Computed values

crystal, case, method, remark, result
a free-standing (100) film of 6 cation layers cut from antipolar orthorhombic (Pbca) ZrO2, "indexed on a 10.1 × 5.3 × 5.1 Å cell, with 1 HF taken up on each face per 27 Å² cell", PBEsol on r2SCAN+rVV10 geometries, not checked against measurements; the bare film is only metastable, "energy of adsorption on the initially bare film, per HF (negative when energetically favoured) -2.145 eV"
polar o-phase (Pca21) Hf0.5Zr0.5O2 (011) film with 12 layers of metal ions and vacuum on both sides, "polar axis c, Hf and Zr in alternate planes, with 3 H2O taken up on each face and 1 × (H⁺ taken off on the positive face and H⁺ added on the negative face) per 37 Å² cell", one-shot HSE06 on r2SCAN+rVV10 orbitals and geometries, not checked against measurements; the bare film is only metastable, "energy change per cell on H2O uptake, relative to the bare film (negative if favourable) -9.015 eV"